Computed values

CoFeSi in Pnma | DFT-LDA (remark: doubtful: it includes the strain energy of another functional's geometry) | enthalpy of formation: -0.52 eV per atom